Computed values

* tetragonal VPd<sub>2</sub>Pt in #123, (100) plane strained biaxially by -2.4%, remaining dimensions unchanged: r2SCAN average nearest-neighbor distance 2.686 Å, shortest V–neighbor distance in the first coordination shell 2.686 Å, largest V–ligand distance in the first coordination shell 2.719 Å
* tetragonal SrCaZn<sub>2</sub>Cl<sub>8</sub> in #82, [001], [110] shear strain component = +5.4%: r2SCAN average nearest-neighbor distance 2.385 Å, shortest Ca–neighbor distance in the first coordination shell 2.835 Å, largest Ca–ligand distance in the first coordination shell 3.113 Å
* hexagonal rubidium auride in #187, lattice fixed to that of CsAu: HSE06 average nearest-neighbor distance 3.711 Å, average nearest-neighbor distance at the 6-coordinate Rb site 3.711 Å
* trigonal GaAlBAs<sub>3</sub> in #156, (0001) plane strained biaxially by +3%, remaining dimensions unchanged: r2SCAN average nearest-neighbor distance 2.307 Å, shortest As–neighbor distance in the first coordination shell 2.089 Å, largest As–ligand distance in the first coordination shell 2.466 Å